Calculated properties

Dy₆Ni₂Sn (space group Immm) by DFT-r2SCAN -> d_NN(Ni–Ni) 2.51 Å, first-neighbor distance r(Dy–Ni) 2.69 Å, first-neighbor distance r(Dy–Sn) 3.05 Å
Na₂VPN₄ (space group I4̄) by DFT-r2SCAN -> CBM effective mass 2.70 m_0
La₂Rh₄AgSn₃ (space group P4̄m2) by DFT-r2SCAN -> mean net atomic charge of La from Bader analysis 1.62 e, mean net atomic charge of Rh from Bader analysis -0.90 e, mean net atomic charge of Ag from Bader analysis -0.24 e, mean net atomic charge of Sn from Bader analysis 0.21 e
NpSe₄Cl₆ (space group P1̄) by r²SCAN+rVV10 shifted to the HSE06 gap -> calculated optical absorption onset relative to E_g 0.05 eV, direct optical absorption onset E_onset at 10 μm⁻¹ 2.05 eV, linear absorption coefficient (direct transitions, 589 nm) 9.3 per μm, photovoltaic efficiency limit of a 0.5 μm film from direct optical transitions 13.9 %
Cu6Ag (space group Immm) by DFT-r2SCAN -> formation energy 0.06 eV per atom
In2BiP (space group I-42d) by r²SCAN+rVV10 -> formation energy -0.16 eV per atom
AgSnTeS₄ (space group Imma) by DFT-HSE06 -> calculated E_g (with SOC) 0.00 eV
CaLaIrCu (space group Amm2) by DFT-r2SCAN -> small-sphere absorption in water over the 400–700 nm range 19 μm²/μm³, small-sphere absorption in water over the 700–1350 nm range 5.7 μm²/μm³
Sc₄RuCu₃ (space group P4/mmm) by DFT-r2SCAN -> elastic modulus c11 171 GPa, elastic modulus c12 81.0 GPa, elastic modulus c13 74.7 GPa, elastic modulus c33 152 GPa, elastic modulus c44 48.6 GPa, elastic modulus c66 51.0 GPa
HgIn2PaI6 (space group R3) by r²SCAN+rVV10 -> magnetic moment per atom 0.10 Bohr magnetons per atom
Gd₂SnI₂ (space group P3̄m1) by r²SCAN+rVV10 -> elastic modulus c11 56.4 GPa, elastic modulus c12 17.9 GPa, elastic modulus c13 11.8 GPa, elastic modulus c33 31.2 GPa, elastic modulus c44 8.5 GPa, elastic modulus c14 -0.5 GPa
Ba₄Ru₃PoO₁₂ (space group C2/m) by DFT-r2SCAN -> electric field gradient (EFG) V_zz at polonium nuclei -5.42 ×10²¹ V/m², asymmetry parameter of the electric field gradient at Po 0.30
Sr₆Sn₂Si (space group P6̄2m) by DFT-HSE06 -> calculated band gap 0.00 eV
K₃Cu₂HP₄O₁₄ (space group P1̄) by r²SCAN+U -> electric field gradient (EFG) V_zz at copper nuclei -19.2 ×10²¹ V/m², asymmetry parameter of the electric field gradient at Cu 0.14, magnitude of C_Q(Cu) 102 MHz, highest zero-field quadrupole resonance frequency of the Cu nuclei 51.3 MHz, electric field gradient (EFG) V_zz at hydrogen nuclei 0.47 ×10²¹ V/m², asymmetry parameter of the electric field gradient at H 0.29
K₂CeCuCl₈ (space group P1̄) by r²SCAN+rVV10 -> energy separation to the next valence band of the same spin 0.08 eV
bismuth thiophosphate (space group P2₁/c) by r²SCAN+rVV10 -> elastic modulus c44 12.2 GPa, elastic modulus c55 16.6 GPa, elastic modulus c66 7.3 GPa, elastic modulus c15 -7.0 GPa, elastic modulus c25 -4.9 GPa, elastic modulus c35 -14.9 GPa
CaPbSn₂Cl₈ (space group P1̄) by r²SCAN+rVV10 -> 3p-projected electron count per Cl site in the occupied bands 5.5, occupied Cl 3p band centre relative to the VBM -2.39 eV
Li2ScPuO6 (space group R3) by r²SCAN+U -> formation energy -2.69 eV per atom
PtZnBi (space group F-43m) by DFT-r2SCAN -> rigidity modulus 22.9 GPa, E 64.2 GPa, lateral contraction ratio ν 0.40, theoretical density 12.1 g/cm3, K 105 GPa, universal anisotropic index 0.00
cubic RbSrCl₃ by r²SCAN+rVV10 -> bulk modulus 24 GPa
LaNiIn (space group P-62m) by DFT-r2SCAN -> L* 78, a* 4, CIELAB b* (+ yellow, − blue) -1, CIELAB chroma C* 4
β-manganese orthogermanate by r²SCAN+U -> mean Bader atomic volume of manganese 9.6 Å3, mean Bader atomic volume of germanium 8.0 Å3, mean Bader atomic volume of oxygen 13.2 Å3
Ni₃Ir (space group Pmmn) by DFT-r2SCAN -> mean Bader atomic volume of nickel 10.1 Å3, mean Bader atomic volume of iridium 16.2 Å3
TaW7 (space group R-3m) by DFT-r2SCAN -> formation energy -0.05 eV per atom